DFT results

When the neutral B_{i} defect in rhombohedral Ag3SrSe3 (R-3) (supercell size: 28 atoms) is calculated with mBEEF, the density of states within about 0.4 eV of the Fermi level is 0.308 states/eV per atom.
When the tetragonal InPtMg(110) surface (I4mm) (14.7 Å thin film) is calculated with mBEEF, the density of states within about 0.2 eV of the Fermi level is 0.350 states/eV per atom.
When the (0001) surface of Ta4Nb3 (R-3m) (19.8 Å film) is calculated with r²SCAN, the mean distance to the nearest neighbour is 2.766 Å, the distance between the film's outermost nuclei is 18.26 Å and the shortest distance between two atoms is 2.544 Å.
We ran r²SCAN on Ir substituting for Al (11-fold site) in Pt2Al3 (P-3m1) (1 in 27) and found that its substitution energy is 2.86 eV.
When TaN (P-62m) is calculated with r2SCAN+rVV10, the density of states within about 0.4 eV of the Fermi level is 0.097 states/eV per atom.
When the neutral Vac_{O} defect (next to 2 Al) in tetragonal AlCa2O4 (I4/mmm) (supercell size: 35 atoms) is calculated with r²SCAN, the mean outward shift of the defect site's first shell of neighbours is 0.140 Å and the largest shift of a host atom is 0.225 Å.
We ran r²SCAN on the neutral La_{Zr} defect in monoclinic CrZr2LaN4 (P21/m) (32 atoms per supercell, pure elements as reference) and found that its formation energy is 1.69 eV.
When La2Y3SbO8I2 (I4mm) is calculated with SevenNet-l3i5 (machine-learned potential), the formation energy is -2.86 eV per atom.
We ran HSE06 on Fe substituting for Au in AuAl (Pnma) (25% Fe) and found that its density of states within about 0.4 eV of the Fermi level is 0.230 states/eV per atom, its spin polarisation near the Fermi level is -12.70 %, its net spin moment of the cell is 2.526 μB and its largest spin moment on one atom is 2.833 μB.
When tetragonal InZn4Ag3La2 (P-4m2) is calculated with PBEsol, the density of states within about 0.4 eV of the Fermi level is 0.686 states/eV per atom.
When the K_{Ra} defect in monoclinic RaAs3 (C2/m) (1/8 substitution) is calculated with r²SCAN, the substitution energy is 1.37 eV.
When the cubic ZnAuY2(110) surface (Fm-3m) (10.0 Å thin film) is calculated with r²SCAN, the density of states within about 0.2 eV of the Fermi level is 0.640 states/eV per atom.